DFT (r2SCAN) run on CaPd5P2 in Immm, neutral P vacancy, P-rich finished: unrelaxed formation energy = 2.46 eV, change of net moment = 0.0 μB
r2SCAN+rVV10 with HSE06 band edges run on orthorhombic Ba2MgAs2 in Cmc21, native barium interstitial (Ba_i) (remark: further charges may be stable) finished: unpaired electrons (charge +2) = 0.00, unpaired electrons (charge +1) = 1
hybrid DFT (HSE06) run on C16H26Cu2N4O12 in P-1, (010) surface, ending in H (out of H2O) over half a plane of H, C, HO (out of H2O) and H, from the bulk band edges finished: electron affinity = 2.7 eV
DFT (r2SCAN) run on CuAu-type NiPt(101) surface, NiPt termination above NiPt finished: surface energy = 1.8 J/m²
DFT (r2SCAN) run on Ti4Fe5Al in P4/mmm, (001) surface, ending in Fe over Ti finished: work function = 3.8 eV
r2SCAN+rVV10 with HSE06 band edges run on orthorhombic K2AgSb in Cmcm, substitutional tin impurity at the antimony site (Sn_Sb) finished: transition level above valence band (0/-1) = 1.03 eV, transition level below conduction band (0/-1) = 0.66 eV
hybrid DFT (HSE06) run on HfTi2Pt4Sb4 in I-42m, (101) surface, ending in Sb over Pt, from the bulk band edges finished: electron affinity = 3.6 eV
r2SCAN with HSE06 band edges run on monoclinic Sr2RhSbO6 in P21/c, rhodium-on-antimony antisite (Rh_Sb) (remark: further charges may be stable) finished: transition level above valence band (-1/-2) = 1.80 eV, transition level below conduction band (-1/-2) = 0.23 eV
r2SCAN with HSE06 band edges run on cubic Li2PtH6 in Fm-3m, hydrogen vacancy (V_H) finished: zero phonon line (hole capture at charge 0) = 2.48 eV, relaxation energy (hole capture at charge 0) = 1.31 eV, mean phonon energy (hole capture at charge 0) = 82 meV, lower bound on the Huang Rhys factor (hole capture at charge 0) = 16.1, classical barrier to nonradiative capture (hole capture at charge 0) = 0.26 eV, emission peak if radiative (hole capture at charge 0) = 1.17 eV
r2SCAN with HSE06 band edges run on tetragonal ordered ZnSe0.5S0.5 in P-4m2, native sulfur interstitial (S_i), under the most favorable growth conditions for the defect finished: formation energy with Fermi level in mid gap = 2.18 eV
DFT (r2SCAN) run on triclinic V7S8(-221) surface in P-1, V5S6 (out of V7S8) termination above V7S8 finished: work function = 4.7 eV
hybrid DFT (HSE06) run on trigonal BaSr2MgSi2O8 in P-3m1, substitutional cobalt impurity at the magnesium site (Co_Mg) (remark: further charges may be stable) finished: transition level above valence band (+1/0) = 1.06 eV, transition level below conduction band (+1/0) = 5.60 eV, transition level above valence band (0/-1) = 4.84 eV, transition level below conduction band (0/-1) = 1.83 eV
DFT (r2SCAN) run on BaH2TeO2F4 in Pmn21, (010) surface, ending in 2 O over 2 H finished: mean surface energy = 0.23 J/m², empty surface states below conduction bottom = 0.50 eV, mean tensile surface stress averaged over directions = 0.1 N/m
r2SCAN+rVV10 run on Bi3InSn2Se8 in C2/m, self-trapped hole (remark: no self-trapped carrier was found) finished: trapping energy = 0.00 eV
DFT (r2SCAN) run on tetragonal Y5ScMg4(101) surface in P4/mmm, YMg termination above YMg and YSc finished: tensile surface stress averaged over directions = 1.5 N/m
r2SCAN with HSE06 band edges run on monoclinic Bi3In5S12 in C2/m, native sulfur interstitial (S_i), under the most favorable growth conditions for the defect (remark: further charges may be stable) finished: formation energy with Fermi level in mid gap = 0.69 eV
DFT (r2SCAN) run on CuAu-ordered Ga0.5Al0.5As(112) surface, GaAlAs2 termination above GaAlAs2 finished: outer atoms move out from slab middle (As) = 0.22 Å, outer atoms move out from slab middle (Al) = -0.46 Å, outer atoms move out from slab middle (Ga) = -0.46 Å
r2SCAN with HSE06 band edges run on triclinic Pr5Si2O8(SeO3)3F in P-1, substitutional sulfur impurity at the fluorine site (S_F) (remark: further charges may be stable) finished: zero phonon line (electron capture at charge 0) = 3.64 eV, relaxation energy (electron capture at charge 0) = 1.31 eV, mean phonon energy (electron capture at charge 0) = 51 meV, lower bound on the Huang Rhys factor (electron capture at charge 0) = 25.5, classical barrier to nonradiative capture (electron capture at charge 0) = 1.04 eV, emission peak if radiative (electron capture at charge 0) = 2.33 eV
r2SCAN+rVV10 run on monoclinic Cu2MgSiTe3S(11-1) surface in Cm, half a layer of Mg termination above S, from the bulk band edges finished: ionization potential = 5.5 eV
hybrid DFT (HSE06) run on hexagonal TaS2 in P63/mmc finished: computed layer band gap = 0.58 eV
r2SCAN with HSE06 band edges run on Zr2WO4(PO4)2 in Pbcn, F on O's site, site 8d at 0.03 0.17 0.42 (remark: further charges may be stable) finished: zero phonon line (hole capture at charge 0) = 3.88 eV, relaxation energy (hole capture at charge 0) = 1.19 eV, mean phonon energy (hole capture at charge 0) = 93 meV, lower bound on the Huang Rhys factor (hole capture at charge 0) = 12.8, classical barrier to nonradiative capture (hole capture at charge 0) = 1.52 eV, emission peak if radiative (hole capture at charge 0) = 2.69 eV
r2SCAN+rVV10 run on monoclinic C16H12K2O6 in P21/c, hole trapped by its own lattice distortion finished: trapping energy = 0.71 eV, level above valence band = 1.79 eV, distortion energy = 1.08 eV
r2SCAN with HSE06 band edges run on AgAlSeS in Cc, Sr on Ag's site finished: transition level above valence band (+1/0) = 2.64 eV, transition level below conduction band (+1/0) = 0.04 eV
r2SCAN with HSE06 band edges run on cubic BiRhSe in P213, substitutional nitrogen impurity at the selenium site (N_Se) finished: zero phonon line (hole capture at charge -1) = 0.53 eV, relaxation energy (hole capture at charge -1) = 0.44 eV, mean phonon energy (hole capture at charge -1) = 9 meV, lower bound on the Huang Rhys factor (hole capture at charge -1) = 51.2, classical barrier to nonradiative capture (hole capture at charge -1) = 0.00 eV